{"formula": "MnVSe₃", "sg": "P2₁/m", "xc": "rVV10", "lowest optical phonon at the zone centre (negative if imaginary) [cm⁻¹]": 74.15}
{"formula": "Pb₂Ti₂O₅", "sg": "Pmmm", "xc": "MACE-MPA-0 (machine-learned potential)", "lowest optical phonon at the zone centre (negative if imaginary) [cm⁻¹]": -105.0}
{"formula": "Au9Li2Cu", "sg": "Cmmm", "xc": "SevenNet-l3i5 (machine-learned potential)", "lowest optical phonon at the zone centre (negative if imaginary) [cm⁻¹]": 51.19}
{"formula": "Mg₂CdZnO₄", "sg": "Pm", "case": "+0.8% uniaxial strain parallel to [100]", "xc": "PBEsol", "lowest optical phonon at the zone centre (negative if imaginary) [cm⁻¹]": 72.23, "mean electronic relative permittivity": 4.072, "long-wavelength refractive index (mean over directions)": 2.018}
{"formula": "HfPo", "sg": "P6₃/mmc", "xc": "PET-MAD-S 1.6 (machine-learned potential)", "lowest optical phonon at the zone centre (negative if imaginary) [cm⁻¹]": 73.65}
{"formula": "SrAt₂", "sg": "P-3m1", "xc": "rev-vdW-DF2", "lowest optical phonon at the zone centre (negative if imaginary) [cm⁻¹]": 51.02}
{"formula": "rutile MgF₂", "xc": "CHGNet 0.3.0 (machine-learned potential)", "lowest optical phonon at the zone centre (negative if imaginary) [cm⁻¹]": 87.69}
{"formula": "ScCrFe₂C", "sg": "P4/mmm", "xc": "PET-OMat-S (machine-learned potential)", "lowest optical phonon at the zone centre (negative if imaginary) [cm⁻¹]": 170.0}